{"formula": "Pb2SnZr3O9", "sg": "Cmmm", "xc": "MACE-MPA-0 (machine-learned potential)", "E_form [eV atom⁻¹]": -2.50}
{"formula": "In9AgNi5", "sg": "P31m", "xc": "r2SCAN", "near-Fermi-level density of states (DOS, window half-width ≈ 0.4 eV) [states/eV per atom]": 0.291}
{"formula": "V2Se", "sg": "P4/nmm", "case": "+2.4% uniaxial strain along [001]", "xc": "r²SCAN+D3(BJ)", "⟨ε_⊥⟩ [%]": -0.156}
{"formula": "Mo2WSe6", "sg": "P-6m2", "case": "+3% biaxial strain in the (0001) plane", "xc": "HSE06+D3", "conduction-band effective mass [m0]": 0.56}